Calculated properties

We ran transition-state theory on ωB97M-V//r2SCAN+rVV10 with a CCSD(T) cluster correction on the reaction O-SbCl2* + H2S → O-SbCl(SH)* + HCl (co-reactant's ligand exchange; following O-H* + SbCl3 → O-SbCl2* + HCl; the grafted Sb is bonded to one O of the surface) on α-cristobalite SiO₂(101) surface with a single-silanol density of 4.9 nm⁻² (periodic surface cell, 1.63 nm²) (remark: r2SCAN+rVV10 missed its lab check on barriers; a higher saddle may lie on the way) and found that its log10 of the rate constant of crossing the barrier in s⁻¹ (from the adsorbed state, 300 °C) is 3.0 and its log10 of the rate constant of crossing the barrier in s⁻¹ (from the adsorbed state, 400 °C) is 4.2.